Calculated properties

When the gas-phase dissociative electron attachment e⁻ + dmamp → (CH3)2NCH2C(O)CH3 + CH3⁻ (parent molecule: 1-dimethylamino-2-methyl-2-propoxyl radical) is calculated with PBE0-D3(BJ)//ωB97X-D3(BJ) (remark: not checked against measurements), the thermochemical threshold energy at 0 K is 0.42 eV. When the gas-phase dissociative electron attachment e⁻ + Ge2 → Ge⁻ + Ge (parent molecule: digermanium) is calculated with r2SCAN-D4//ωB97X-D3(BJ) (remark: not checked against measurements; an atom's spin-orbit lowering may be too small), the thermochemical threshold energy at 0 K is 1.52 eV. When the gas-phase dissociative electron attachment e⁻ + Ir(allyl)2 → Ir(allyl) + allyl⁻ is calculated with B2GP-PLYP-D3(BJ)//ωB97X-D3(BJ) (remark: not checked against measurements), the thermochemical threshold energy at 0 K is 3.12 eV. When dissociative ionization of gas-phase TiHF by electron impact to give TiH⁺ + F + 2e⁻ is calculated with CCSD(T)//ωB97X-D3(BJ) (remark: not checked against measurements), the thermochemical threshold energy at 0 K is 13.05 eV. We ran B2GP-PLYP-D3(BJ)//ωB97X-D3(BJ) on the gas-phase dissociative electron attachment e⁻ + SnMe(OMe)3 → SnMe(OMe)2⁻ + OCH3 (remark: not checked against measurements) and found that its thermochemical threshold energy at 0 K is 0.89 eV. We ran ωB97M-V//ωB97X-D3(BJ) on the gas-phase dissociative electron attachment e⁻ + GaMe3(NMe3) → GaMe2(NMe3) + CH3⁻ (remark: not checked against measurements) and found that its thermochemical threshold energy at 0 K is 3.33 eV. We ran r2SCAN-D4//ωB97X-D3(BJ) on the gas-phase ion-pair formation e⁻ + ScCp2 → ScCp⁺ + Cp⁻ + e⁻ (remark: not checked against measurements) and found that its thermochemical threshold energy at 0 K is 8.15 eV. When the gas-phase dissociative electron attachment e⁻ + SiH2(PH3) → SiH(PH3)⁻ + H is calculated with ωB97M-V//ωB97X-D3(BJ) (remark: not checked against measurements), the thermochemical threshold energy at 0 K is 2.58 eV. We ran B2GP-PLYP-D3(BJ)//ωB97X-D3(BJ) on the gas-phase dissociative electron attachment e⁻ + ZnCl(OtBu) → Zn(OtBu)⁻ + Cl (remark: not checked against measurements) and found that its thermochemical threshold energy at 0 K is 2.80 eV. When the gas-phase dissociative ionization e⁻ + Ir(thd) → Ir⁺ + thd + 2 e⁻ (thd: 2,2,6,6-tetramethyl-3,5-heptanedionato) is calculated with PBE0-D3(BJ)//ωB97X-D3(BJ) (remark: not checked against measurements; includes a large, rough spin-orbit shift; a ground state's spin is unsure), the thermochemical threshold energy at 0 K is 12.11 eV. When the electron-impact fragmentation of IrO(OH) gas into the cation Ir(OH)⁺ and the atomic anion O⁻ is calculated with ωB97M-V//ωB97X-D3(BJ) (remark: not checked against measurements; unsure, as CCSD(T) disagrees), the thermochemical threshold energy at 0 K is 12.79 eV. When the gas-phase dissociative ionization e⁻ + YO(OH) → YO⁺ + OH + 2 e⁻ is calculated with B2GP-PLYP-D3(BJ)//ωB97X-D3(BJ) (remark: not checked against measurements), the thermochemical threshold energy at 0 K is 10.67 eV. When the gas-phase dissociative ionization e⁻ + Ru(OAc)2 → Ru(OAc)⁺ + OAc + 2 e⁻ is calculated with B2GP-PLYP-D3(BJ)//ωB97X-D3(BJ) (remark: not checked against measurements), the thermochemical threshold energy at 0 K is 11.91 eV. We ran ωB97M-V//ωB97X-D3(BJ) on the MgF⁻ + NH$_{2}$ channel of dissociative attachment to MgF(NH$_{2}$) in the gas phase (remark: not checked against measurements) and found that its thermochemical threshold energy at 0 K is 2.18 eV. When the gas-phase dissociative electron attachment e⁻ + IrF → Ir⁻ + F is calculated with PBE0-D3(BJ)//ωB97X-D3(BJ) (remark: not checked against measurements; includes a large, rough spin-orbit shift), the thermochemical threshold energy at 0 K is 2.53 eV. When the gas-phase dissociative ionization e⁻ + GaH2Me → GaH2⁺ + CH3 + 2 e⁻ is calculated with r2SCAN-D4//ωB97X-D3(BJ) (remark: not checked against measurements), the thermochemical threshold energy at 0 K is 10.14 eV. When the gas-phase dissociative ionization e⁻ + 4-FC6H4NH2 → C6H4F⁺ (SMILES Fc1cc[c]cc1) + NH2 + 2 e⁻ (parent molecule: 4-fluoroaniline) is calculated with PBE0-D3(BJ)//ωB97X-D3(BJ), the thermochemical threshold energy at 0 K is 12.98 eV. We ran CCSD(T)//ωB97X-D3(BJ) on the ionizing collision of an electron with a free RuOBr molecule producing RuBr + O⁺ + 2e (remark: not checked against measurements; a large triples correction; a ground state's spin is unsure) and found that its thermochemical threshold energy at 0 K is 18.25 eV. When the gas-phase dissociative ionization e⁻ + InMe(OSiMe3) → InMe⁺ + OSiMe3 + 2 e⁻ is calculated with PBE0-D3(BJ)//ωB97X-D3(BJ) (remark: not checked against measurements), the thermochemical threshold energy at 0 K is 9.89 eV. We ran B2GP-PLYP-D3(BJ)//ωB97X-D3(BJ) on the gas-phase dissociative electron attachment e⁻ + ZrCl4(py) → ZrCl4⁻ + pyridine (py: pyridine) (remark: not checked against measurements) and found that its thermochemical threshold energy at 0 K is -0.45 eV. When the gas-phase dissociative electron attachment e⁻ + 1-C4H8 → C2H5⁻ + C2H3 (parent molecule: 1-butene) is calculated with r2SCAN-D4//ωB97X-D3(BJ) (remark: not checked against measurements), the thermochemical threshold energy at 0 K is 4.29 eV. When the gas-phase dissociative electron attachment e⁻ + Si(GeH3)(OMe)3 → Si(OMe)3⁻ + GeH3 is calculated with ωB97M-V//ωB97X-D3(BJ) (remark: not checked against measurements), the thermochemical threshold energy at 0 K is 1.80 eV. We ran PBE0-D3(BJ)//ωB97X-D3(BJ) on dissociative electron attachment to gas-phase GeCl$_{2}$(NH$_{2}$) forming NH$_{2}$⁻ and GeCl$_{2}$ (remark: not checked against measurements) and found that its thermochemical threshold energy at 0 K is 1.12 eV. When the gas-phase dissociative electron attachment e⁻ + TeH(NMe2) → Te(NMe2) + H⁻ is calculated with PBE0-D3(BJ)//ωB97X-D3(BJ) (remark: not checked against measurements), the thermochemical threshold energy at 0 K is 1.83 eV.